Computed values

## Ge1 Mn3 O4 (space group No. 31)
r2SCAN+U results
mean Bader charge on manganese atoms: 1.43 e
mean Bader charge on germanium atoms: 1.25 e
mean Bader charge on oxygen atoms: -1.38 e

## Ca1 La1 Pd1 Rh1 (space group No. 38)
r2SCAN results
mean Bader charge on calcium atoms: 1.33 e
mean Bader charge on lanthanum atoms: 1.32 e
mean Bader charge on rhodium atoms: -1.38 e
mean Bader charge on palladium atoms: -1.27 e